Calculated properties

At the PBEsol level, CuAgBiO3 (Pc) shows a K_0 of 78 GPa.

According to PET-MAD-S 1.6 (machine-learned potential), AgAlS2 (P42/m) has a K_0 of 10 GPa.

At the MACE-MPA-0+D3(BJ) (machine-learned potential) level, BaPbHgO2Br2 (Cm) shows a K_0 of 35 GPa.

According to r2SCAN, CSi4 (Imm2) has a K_0 of 117 GPa.

At the SevenNet-l3i5 (machine-learned potential) level, PtCo3Ga4 (R3) shows a K_0 of 153 GPa.

According to PBEsol, CrSbO4 (Cmmm) has a K_0 of 217 GPa.

According to PET-OMat-S (machine-learned potential), Ag7Pb (Fm-3m) has a K_0 of 72 GPa.

At the PET-MAD-S 1.6+D3(BJ) (machine-learned potential) level, MgHg2ZnTe4 (P-4m2) (lattice fixed to that of CdHg2ZnTe4) shows a K_0 of 41 GPa.